Crystal	Space group	System	Theory	Remark	γ_surf [J/m²]
BaOsGa3	Pm-3m	(210) surface	GGA-PBEsol	-	1.26
TiTe4	P4/mcc	(332) surface	r2SCAN meta-GGA	perhaps lowered by a distortion	0.22